Computed values

We ran r2SCAN on HSE06 geometries on a substitutional Nb impurity at the Si site (Nb_Si) in 4H-CSi (4H polytype, charge -1, spin 1, on the quasi-cubic site of Si, about C3v symmetry, nucleus: Nb with 5 C at 2.08 to 2.78 Å, part of the defect and with the most spin) (remark: transition-metal guests' couplings missed their lab check; the orbital term is left out, and may be large; in a test radical the isotropic part was over 25% off the all-electron value) and found that its dipolar ⁹³Nb hyperfine coupling T (A∥ = A_iso + 2T) is 18.7 MHz.
We ran r2SCAN on HSE06 geometries on F on O's site next to Nb on Hf's site in monoclinic HfO2 (P21/c) (charge 0, spin 1, on the O site with 3 Hf at a mean 2.08 Å, about C1 symmetry, nucleus: Nb with 6 O at 2.09 to 2.27 Å and 1 F at 2.22 Å, part of the defect and with the most spin) (remark: transition-metal guests' couplings missed their lab check; the orbital term is left out, and may be large; in a test radical the isotropic part was over 25% off the all-electron value) and found that its dipolar ⁹³Nb hyperfine coupling T (A∥ = A_iso + 2T) is -23.3 MHz.
We ran PBEsol on HSE06 geometries on Nb on Zr's site next to interstitial F in monoclinic ZrO2 (P21/c) (charge -1, spin 1/2, about C1 symmetry, nucleus: Nb with 7 O at 1.97 to 2.39 Å, part of the defect and with the most spin) (remark: transition-metal guests' couplings missed their lab check; the orbital term is left out, and may be large) and found that its dipolar ⁹³Nb hyperfine coupling T (A∥ = A_iso + 2T) is -84.8 MHz.